Calculated properties

Si2CN4 (#41), Sr_{Si} by r2SCAN meta-GGA (remark: this charge state isn't settled) -> closest strontium–nitrogen distance, charge state +4 2.54 Å, Sr displacement from the ideal lattice site, charge state +4 2.97 Å, closest strontium–nitrogen distance, charge state +2 2.44 Å, Sr displacement from the ideal lattice site, charge state +2 2.48 Å, closest strontium–nitrogen distance, charge state -1 2.38 Å, Sr displacement from the ideal lattice site, charge state -1 1.34 Å